solid Hf(C9H19O4Si2)2(OSiMe3)2 (C9H19O4Si2 has SMILES C[Si](C)(C)OC(=O)C=C([O-])O[Si](C)(C)C), molecular crystal, space group C2/c, 2 formula units per primitive cell, hypothetical packing copied from the Zr analogue / rev-vdW-DF2 / average Hf-O bond distance: 2.075 Å / smallest intermolecular H–H separation: 2.24 Å / shortest intermolecular C···H distance: 2.82 Å / shortest intermolecular O···H distance: 2.63 Å